Calculated properties

Crystal & Symmetry & Functional & Remark & Result \\
\hline
In₃AlP₃Bi & Cm, monoclinic & GAM & without LO-TO splitting & highest Γ-point phonon frequency 363 cm-1 \\
In₃AsS₃ & Cm, monoclinic & DFT-r2SCAN & - & lowest zone-centre optic mode frequency (negative when imaginary) 34.10 cm-1 \\